DFT results

SOGGA11 run on rhombohedral Ni₃Mn₂ (space group R-3m, no. 166), -3.6% biaxial strain in the (10-10) plane finished: spin polarization near the Fermi level = -17.86 %